Sn<sub>2</sub>SiC (space group Cm) by DFT-r2SCAN → average DOS within approximately ±0.2 eV of the Fermi level 0.146 states/eV per atom
Zr6FeTe2 (space group P-62m), -1.5% biaxial strain in the (0001) plane by DFT-PBEsol → average DOS within approximately ±0.2 eV of the Fermi level 0.955 states/eV per atom
CuSbTe<sub>2</sub> (space group R3m) by AM05 → average DOS within approximately ±0.2 eV of the Fermi level 0.350 states/eV per atom, mean carrier speed at the Fermi energy 3.604 10⁵ m/s
AlB2N2P (space group Imm2) by DFT-PBE → average DOS within approximately ±0.2 eV of the Fermi level 0.093 states/eV per atom
NbHfLaKO<sub>6</sub> (space group F-43m), at 2.5 GPa by optB88-vdW → average DOS within approximately ±0.2 eV of the Fermi level 0.226 states/eV per atom
Hf<sub>3</sub>P<sub>2</sub>S<sub>3</sub> (space group P-62m) by DFT-PBE → average DOS within approximately ±0.2 eV of the Fermi level 0.148 states/eV per atom
TiPtPd2Si4 (space group Pm) by DFT-PBE → average DOS within approximately ±0.2 eV of the Fermi level 0.530 states/eV per atom
MoGa (space group Cmcm) by DFT-PBEsol → average DOS within approximately ±0.2 eV of the Fermi level 0.801 states/eV per atom, mean carrier speed at the Fermi energy 3.667 10⁵ m/s
TaTiCN (space group R3m) by rev-vdW-DF2 → average DOS within approximately ±0.2 eV of the Fermi level 0.341 states/eV per atom, mean carrier speed at the Fermi energy 6.557 10⁵ m/s
AuPtLa<sub>2</sub> (space group Amm2) by AM05 → average DOS within approximately ±0.2 eV of the Fermi level 0.808 states/eV per atom
VNbTa<sub>4</sub>C<sub>4</sub> (space group C2/m) by WC → average DOS within approximately ±0.2 eV of the Fermi level 0.374 states/eV per atom
Hf<sub>2</sub>LaKSe<sub>6</sub> (space group P4/mmm), same cell size and shape as KLaRu<sub>2</sub>Se<sub>6</sub> by DFT-PBE (remark: doubtful) → average DOS within approximately ±0.2 eV of the Fermi level 0.049 states/eV per atom
SrCaW2O6 (space group P4/mmm) by DFT-PBE → average DOS within approximately ±0.2 eV of the Fermi level 0.306 states/eV per atom
rock-salt ScN, at 20 GPa by DFT-PBE → average DOS within approximately ±0.2 eV of the Fermi level 0.029 states/eV per atom
ZnPbTe<sub>2</sub> (space group R-3m) by DFT-PBEsol → average DOS within approximately ±0.2 eV of the Fermi level 0.207 states/eV per atom, mean carrier speed at the Fermi energy 6.128 10⁵ m/s
Y<sub>4</sub>Se<sub>3</sub> (space group R-3m) by WC → average DOS within approximately ±0.2 eV of the Fermi level 0.580 states/eV per atom